First-principles data

| compound | symmetry | theory | magnetic moment per atom [μB/atom] |
|---|---|---|---|
| Ba5Al5Pb | No. 187 | r2SCAN | 0.0 |
| Ba2PtGa | No. 38 | PBE | 0.0 |
| Ca3Sc2Ti3O12 | P1 | r2SCAN | 0.0 |
| PtGa4 | No. 123 | r2SCAN | 0.0 |
| LaOs2Al2B | No. 123 | r2SCAN | 0.0 |
| Ba4Hf3TiO12 | No. 229 | r2SCAN | 0.0 |
| Cs2Na3(CN2)2(N3) | No. 42 | r2SCAN | 0.0 |
| Bi2ScAlO6 | No. 146 | HSE06 | 0.0 |